Computed values

Crystal & Theory & Total energy change from the initial state [eV] \\
\hline
Si: silicon with 2 B and 1 Pt added, and 1 Si removed, in charge state −2, structure bae8dd & PBEsol & 0.21 \\